Calculated properties

reaction Hf(CH3O)(MeCp)2* → Hf(MeCp)2* + CH3O* on Hf/N-terminated HfN(100) | rev-vdW-DF2 | Hf-O distance in the transition state (breaking bond) 3.56 Å | magnitude of the transition state's imaginary frequency (rigid slab) 106 cm-1 | net Bader charge on the adsorbate in the transition state -0.80 e | zero-point correction to the forward barrier -0.06 eV